DFT results

When a surface W atom (bonded to 10 W, and to N of the adsorbate; 0.2 Å above the adsorbate-free surface's top heavy atom; one of 3 alike) beside intact adsorbed Zr(NMe2)4 on bare W(110) (coverage 0.88 per nm²) is calculated with r2SCAN on r2SCAN+rVV10 geometries (remark: at best metastable, as a reacted form is lower), the ground-state partial charge on W from Bader analysis is 0.17 e, the Q$_{Bader}$ of W (final state, incl. core-hole charge) is -0.43 e and the full span of initial-state W 4f7/2 XPS shifts within the set of like atoms (highest − lowest) is 0.11 eV.